clean (111) facet of Cu, inhibitor layer of thiophene (bound by thiophene → C4H3S* + ½ H2), 1.48 nm² cell, 0.7 molecules per nm² / r2SCAN+rVV10 / ⟨d(C–Cu)⟩ for bonds to the surface 2.18 Å / ⟨d(S–Cu)⟩ for bonds to the surface 2.40 Å / mean Bader (QTAIM) charge of a molecule's largest adsorbed fragment -0.41 e / difference in cell dipole moment, inhibited minus uninhibited surface (positive if its positive end points outward) 0.42 e Å
InGaZnO₄ in the amorphous state, O atom (neighbours Ga at 1.89 Å (which has 4 O), Ga at 2.04 Å (5 O), Zn at 2.08 Å (4 O), Zn at 2.16 Å (4 O); 3.71 Å from the defect) at an O vacancy (charge +2; the missing O was bonded to 1 Ga and 2 Zn; nearest metals Zn at 2.3 Å, Zn at 3.0 Å, Ga at 3.4 Å, Zn at 3.5 Å and Ga at 3.6 Å), 1 eV broadening, energy scale calibrated to ZnO's measured peak / LAK with a full core hole on r2SCAN geometries (remark: such values missed their lab check; a learned potential made the glass; includes a lasting rearrangement of the glass) / oxygen K-edge XAS onset (0.25 Mb cross-section threshold) 532.27 eV / center of mass of the O K-edge XAS spectrum between 528 and 548 eV 538.38 eV / energy position of peak 1 of 2 in the O K-edge X-ray absorption near-edge structure 534.8 eV / photon energy of O K-edge absorption peak 2 of 2 541.2 eV
clean (110) facet of W, reaction [C3H9O3Si]* + HfCl4 → Cl* + [C3H9O3Si]HfCl3* at a full inhibitor layer of trimethoxy(phenyl)silane (bound by SiPh(OMe)3 → SiC9H13O3* + ½ H2; 1.3 per nm²), 1.48 nm² cell / optB88-vdW//r2SCAN+rVV10 (remark: not checked against measurements) / final-state energy with products adsorbed, relative to reactants at infinite separation -1.54 eV
CH3CO adsorbed on Ru(10-11) / rev-vdW-DF2 / Bader charge on the adsorbate (net) -0.67 e / ΔΦ upon adsorption (1 adsorbate per 0.93 nm²) -0.33 eV / highest harmonic vibrational frequency of the adsorbate 3041 cm⁻¹
gaseous Hf(OMe)4(AsH3), name: (arsine)tetramethoxohafnium / B2GP-PLYP-D3(BJ)//ωB97X-D3(BJ) (remark: not checked against measurements) / VIE 9.08 eV / adiabatic ionization potential with rearrangement of the cation 7.23 eV / AEA (anion rearranges) -0.02 eV / vertical detachment energy of the rearranged anion 2.57 eV
cubic Si in Fd3̄m, cleavage along a (111) plane doped with S at Si sites, 1.95 S per nm² or 1 per 4 primitive cells of the plane, neutral cell, cut between atomic planes 2.36 Å apart / PBEsol on rescaled r2SCAN geometries (remark: not checked against measurements; may depend on the slab's thickness; less certain, as the guest may lift the face's reconstruction) / change in relaxed work of separation per S atom (bulk-to-surface segregation energy, negative if embrittling) -1.89 eV / relative change in relaxed cleavage energy compared with the pristine crystal -20.9 % / relaxed work of separation W_sep (both surfaces combined) 2.24 J/m^2
polar orthorhombic (Pca21) ZrO2 with Mg on 3.12% of the cation sites and compensating vacancies on 1.56% of the O sites, (001) film at 0% biaxial strain, one quasi-random Zr31MgO63 cell, single domain, axis 1 the long one and 3 along the polarization as counted from fluorite / GGA-PBEsol (remark: not checked against measurements) / out-of-plane d33,f of a substrate-clamped film -3.83 pm/V
H_i close to the Si(001)–Si₄O₅N₂ boundary, 4.3 Å into the amorphous Si4O5N2 from interface 1, bonded to 1 N at charge +1, bonded to 1 Si at charge -1 / r²SCAN (remark: one site in one model; the same calculation in HSE06 missed its lab check) / effective correlation energy U_eff at charge state 0 -1.95 eV